compound, symmetry, system, functional, remark, ΔE_sub [eV]
1T-TaS2, P-3m1, "Br substituting for S, 1 in 18", DFT (LDA), doubtful: it includes the strain energy of another functional's geometry, -0.35